G₀W₀@r²SCAN (with r²SCAN's spin-orbit coupling added) gives Ga$_{4}$SSe$_{3}$ [P6$_{3}$mc] a theoretical minimum direct band gap (G0W0+SOC) of 2.36 eV and a theoretical minimum direct gap minus fundamental gap from G0W0 with spin-orbit coupling of 0.00 eV.